DFT results

ωB97M-V//ωB97X-D3(BJ) predicts that the CF$_{3}$CF + F channel of gas-phase C$_{2}$F$_{5}$ dissociation (parent molecule: pentafluoroethyl radical) (remark: not checked against measurements) has a bond dissociation energy at 0 K of 4.72 eV.
ωB97M-V/SMD//B3LYP-D4 predicts that the second intermediate of Si-O bond breaking in the aqueous etching of SiO$_{2}$ by H$_{3}$PO$_{4}$ (modeled with the Si(OH)$_{2}$F-OSi(OH)$_{3}$ cluster) (3 further explicit waters, etchant at 1 mol/L, associative path; at this point: adduct) has a Si-O Wiberg bond order (bond to the leaving group) of 0.38, an intrinsic atomic orbital charge on the central Si of 1.94 e and an intrinsic atomic orbital charge on the leaving O of -0.87 e.
r²SCAN+rVV10 gives an M-phase (P21/c) ZrO$_{2}$ (110) film with 16 layers of metal ions and vacuum on both sides (unpassivated) (remark: not checked against measurements) a mean cation Bader charge in cation layer 7 (counted from the surface, mean of both faces) of 2.67 e and a mean cation Bader charge in cation layer 8 (counted from the surface, mean of both faces) of 2.67 e.
HSE06 on r²SCAN geometries gives an O atom (bonded to 1 In and 2 Ga; 2.70 Å from the defect) at an O vacancy (charge +2; the missing O was bonded to 4 Ga; nearest metals Ga at 2.2 Å, Ga at 2.2 Å, Ga at 2.5 Å, Ga at 2.7 Å and Ga at 3.5 Å) in amorphous indium gallium oxide with an atomic In:Ga ratio of 1:5 (remark: such values missed their lab check; a learned potential made the glass) a quadrupole coupling C_Q of ¹⁷O of 4.79 MHz.